First-principles data

Within r2SCAN+rVV10, a freestanding Hf0.5Zr0.5O2 membrane with (001) faces and 6 cation layers, derived from the tetragonal P42/nmc polymorph (indexed on a 3.6 × 3.6 × 5.2 Å cell, Hf and Zr in alternate planes, with 2 × (O replaced by NH) on each face per 26 Å² cell) (remark: not checked against measurements; it may have no barrier to the lower form; sensitive to the arrangement of H; only metastable; the k-mesh can miss a band edge) is found to have an ionisation energy (mean of both faces) of 4.52 eV, an electron affinity (mean of both faces) of 1.73 eV and a calculated band gap (counting any surface states) of 2.8 eV. Within HSE06 on r2SCAN+rVV10 geometries, a free-standing (001) slab of polar orthorhombic (Pca21) ZrO2 with 3 cation layers (polar axis c, with 2 H2O taken up on each face and 1 × (H⁺ taken off on the positive face and H⁺ added on the negative face) per 27 Å² cell) (remark: not checked against measurements; sensitive to the arrangement of H; the k-mesh can miss a band edge) is found to have an ionisation energy (polarization's positive face) of 6.82 eV, an ionisation energy (polarization's negative face) of 6.44 eV, an electron affinity (polarization's positive face) of 1.24 eV, an electron affinity (polarization's negative face) of 0.87 eV and a calculated band gap (counting any surface states) of 5.6 eV. polar o-HfO2 (011) (bulk Pmn2_1, free-standing slab, 5 cation layers) (indexed on a 3.4 × 5.1 × 3.8 Å cell, with 1 × (F⁻ added on the positive face and O replaced by F on the negative face) per 43 Å² cell) was studied in r2SCAN+rVV10 (remark: not checked against measurements; it may have no barrier to the lower form; only metastable; the k-mesh can miss a band edge), where its ionisation energy (polarization's positive face) equals 7.85 eV, its ionisation energy (polarization's negative face) equals 7.43 eV, its electron affinity (polarization's positive face) equals 3.99 eV, its electron affinity (polarization's negative face) equals 3.57 eV and its calculated band gap (counting any surface states) equals 3.9 eV. anatase TiO2 (100) (bulk I41/amd, free-standing slab, 9 cation layers) (bare) was studied in r2SCAN+rVV10 (remark: the same calculation in HSE06 missed its lab check; the k-mesh can miss a band edge), where its ionisation energy (from the bulk band edge, mean of both faces) equals 7.45 eV.